Q: What does LDA give for Sn2Pb3Se2Te3 (R3m) (-1.6% [1-100] uniaxial strain)?
A: The ΔE vs. the undeformed cell is 1.447 meV atom⁻¹ and the σ (uniaxial, tension positive) is -0.985 GPa.

Q: What does rigid-ion Morse (force field) give for orthorhombic GdScO3 (+2% [100] uniaxial strain)?
A: The ΔE vs. the undeformed cell is 3.752 meV atom⁻¹ and the σ (uniaxial, tension positive) is 4.728 GPa.

Task: estimate the PBEsol result for MgTa2O6 (P42/mnm) (+0.8% [110] uniaxial strain).
Answer: ΔE vs. the undeformed cell 0.797 meV atom⁻¹ and σ (uniaxial, tension positive) 2.789 GPa

Q: What does PBEsol give for RbKCaSnO4 (P2/m) (biaxial ε_∥ = +1.5%, (001) plane)?
A: The ΔE vs. the undeformed cell is 4.075 meV atom⁻¹ and the average in-plane stress (tensile positive) is 2.798 GPa.

Q: What does mBEEF give for Ga2SbS4 (I4/m) (biaxial ε_∥ = +1.6%, (001) plane)?
A: The ΔE vs. the undeformed cell is 5.463 meV atom⁻¹ and the average in-plane stress (tensile positive) is -0.306 GPa.

Task: estimate the PBEsol result for beta-Mg2Si (biaxial ε_∥ = -2%, (111) plane).
Answer: ΔE vs. the undeformed cell 7.274 meV atom⁻¹ and average in-plane stress (tensile positive) -2.809 GPa

Task: estimate the r2SCAN result for BeZnSeTe (R3m) (+1.5% [1-100] uniaxial strain).
Answer: ΔE vs. the undeformed cell 1.458 meV atom⁻¹ and σ (uniaxial, tension positive) 1.411 GPa

Task: estimate the r2SCAN+rVV10 result for 2H-MoTe2 (P63/mmc) (+0.5% [11-20] uniaxial strain).
Answer: ΔE vs. the undeformed cell 0.207 meV atom⁻¹ and σ (uniaxial, tension positive) 0.579 GPa

Task: estimate the rigid-ion Morse (force field) result for Sr2ZrTiO6 (C2/m) (biaxial ε_∥ = -1.6%, (001) plane).
Answer: ΔE vs. the undeformed cell 6.752 meV atom⁻¹ and average in-plane stress (tensile positive) -5.206 GPa

Task: estimate the r2SCAN+D3(BJ)-ATM result for MgGeP2 (I-42d) (-1% biaxial strain in the (100) plane).
Answer: ΔE vs. the undeformed cell 1.464 meV atom⁻¹ and average in-plane stress (tensile positive) -1.086 GPa

Task: estimate the r2SCAN+SOC result for GaAl4PSb4 (R3m) (+3% equibiaxial strain in (0001), other strain components zero).
Answer: ΔE vs. the undeformed cell 20.96 meV atom⁻¹ and average in-plane stress (tensile positive) 3.813 GPa

Q: What does PBEsol give for Cs2CaI4 (I4/mmm) (biaxial ε_∥ = +1.6%, (001) plane)?
A: The ΔE vs. the undeformed cell is 2.135 meV atom⁻¹ and the average in-plane stress (tensile positive) is 0.416 GPa.

Q: What does PBEsol give for SrCuTeF (P4/nmm) (+2.4% [100] uniaxial strain)?
A: The ΔE vs. the undeformed cell is 2.977 meV atom⁻¹ and the σ (uniaxial, tension positive) is 1.983 GPa.

Q: What does PBEsol give for InAl2N3 (P-3m1) (+1% [1-100] uniaxial strain)?
A: The ΔE vs. the undeformed cell is 1.073 meV atom⁻¹ and the σ (uniaxial, tension positive) is 3.643 GPa.

Task: estimate the GAM result for B3N2P (I-4m2) (-1.6% uniaxial strain along [110]).
Answer: ΔE vs. the undeformed cell 3.244 meV atom⁻¹ and σ (uniaxial, tension positive) -7.987 GPa

Task: estimate the PBEsol result for VRhZn (P4/nmm) (-3% equibiaxial strain in (001), other strain components zero).
Answer: ΔE vs. the undeformed cell 36.28 meV atom⁻¹ and average in-plane stress (tensile positive) -15.82 GPa

Q: What does optPBE-vdW give for HZnOF (Pnma) (under +1.5% shear between [100] and [010])?
A: The ΔE vs. the undeformed cell is 0.199 meV atom⁻¹ and the shear component of the stress tensor is 0.428 GPa.

Q: What does OFR2 give for ordered CaS0.5Se0.5 (R-3m) (+1.5% equibiaxial strain in (0001), other strain components zero)?
A: The ΔE vs. the undeformed cell is 3.974 meV atom⁻¹ and the average in-plane stress (tensile positive) is 1.979 GPa.

Q: What does r2SCAN+rVV10 give for rhombohedral BaBiO3 (biaxial ε_∥ = +0.75%, (11-20) plane) (remark: doubtful: the cells may differ in a second way, such as a distortion that only some of them made, so their differences needn't come from the stated change)?
A: The ΔE vs. the undeformed cell is -0.636 meV atom⁻¹.

Task: estimate the PBEsol result for beta-Bi2Ti4O11 (+0.5% [010] uniaxial strain).
Answer: ΔE vs. the undeformed cell 0.224 meV atom⁻¹ and σ (uniaxial, tension positive) 1.193 GPa

Task: estimate the r2SCAN+D3(BJ) result for 1T-SnSSe (+3% [11-20] uniaxial strain).
Answer: ΔE vs. the undeformed cell 6.909 meV atom⁻¹ and σ (uniaxial, tension positive) 2.939 GPa

Task: estimate the r2SCAN+D4 result for MgCu2In2S5 (Cm) (biaxial ε_∥ = +4.5%, (010) plane).
Answer: ΔE vs. the undeformed cell 31.91 meV atom⁻¹ and average in-plane stress (tensile positive) 5.168 GPa

Task: estimate the rSCAN result for ScInAl2N4 (P-4m2) (biaxial ε_∥ = +1.2%, (100) plane).
Answer: ΔE vs. the undeformed cell 3.866 meV atom⁻¹ and average in-plane stress (tensile positive) 4.193 GPa

Task: estimate the PET-OMat-S (machine-learned potential) result for CsSbCl6 (R-3) (+2.4% equibiaxial strain in (0001), other strain components zero).
Answer: ΔE vs. the undeformed cell 0.822 meV atom⁻¹ and average in-plane stress (tensile positive) 0.166 GPa